DFT results

With PET-OMat-S (machine-learned potential), we obtain for InAl$_4$N$_2$Sb$_3$ [R3m] an average volume per atom of 22.4 Å³/atom.
With rVV10, we obtain for Sn$_2$PtS$_3$Se$_3$ [Cm] (+2% (001) biaxial strain, out-of-plane dimension fixed) a min. optical phonon freq. at Γ (imag. as negative) of 51.44 cm⁻¹.
Calculations on Nb8Ag3Pd [C2/m] with MACE-MPA-0 (machine-learned potential) yield an average volume per atom of 17.7 Å³/atom.
With DFT-HSE06, we obtain for LaAg$_2$Au$_2$In [Imm2] (remark: doubtful: the cell and its end members may not have kept one structure) a ΔE$_{mix}$ vs. F$\bar{4}$3m LaAg$_4$In and F$\bar{4}$3m LaAu$_4$In of -27.75 meV/atom.